{"compound": "CsTiCl3", "space_group": "P63/mmc", "method": "PW91", "remark": "doubtful", "net magnetic moment μ [μB per atom]": 0.24}
{"compound": "orthorhombic MnNiZn2Te4", "space_group": "Pmm2, No. 25", "method": "GGA-PBEsol", "remark": "doubtful: the k-mesh, or the interpolation on it, may be too coarse", "net magnetic moment μ [μB per atom]": 0.41}
{"compound": "rhombohedral Li2Co3F8", "space_group": "R-3m, No. 166", "system": "under an applied pressure of 2 GPa", "method": "LDA+U", "net magnetic moment μ [μB per atom]": 0.69}
{"compound": "orthorhombic LiMnPO4", "space_group": "Pnma, No. 62", "system": "uniaxial strain ε = -3% along [001]", "method": "GGA-PBEsol", "remark": "not the ground state", "net magnetic moment μ [μB per atom]": 0.71}
{"compound": "gamma′-Co4N", "system": "ferromagnetic", "method": "r2SCAN+rVV10", "net magnetic moment μ [μB per atom]": 1.34}
{"compound": "tetragonal Co4AgCu3", "space_group": "I4/mmm, No. 139", "system": "under uniaxial strain of +2.4% in the [001] direction, other dimensions fixed", "method": "revPBE", "net magnetic moment μ [μB per atom]": 0.88}
{"compound": "monoclinic Li2Mn3VO8", "space_group": "C2/m, No. 12", "method": "vdW-DF", "net magnetic moment μ [μB per atom]": 0.42}
{"compound": "tetragonal Ti3MoRuCo", "space_group": "P4mm, No. 99", "method": "GGA-PBEsol", "net magnetic moment μ [μB per atom]": 0.04}